DFT results

Q: What does TASK on r2SCAN geometries give for heavily Ti-doped α-Ga2O3 (R-3c), [Ti] = 6.5×10²⁰ cm⁻³ (1.56% of Ga sites) (dopants neutral and periodically arranged, cell fixed at undoped r2SCAN, Wyckoff site symmetry 1, no SOC) (remark: not checked against measurements; another form is close in energy, and other methods may prefer it)?
A: The average energy of the third-lowest majority-spin Ti-d-derived state in the conduction band, referenced to the valence band maximum is 7.45 eV, the bottom of the third-lowest majority-spin Ti d level in the conduction band (above the valence band edge) is 7.41 eV, the top of the third-lowest majority-spin Ti d level in the conduction band (above the valence band edge) is 7.48 eV, the occupancy of the third-lowest spin-majority Ti-derived d level within the CB is 0.0 % and the share on Ti of the third-lowest majority-spin Ti d level in the conduction band is 52 %.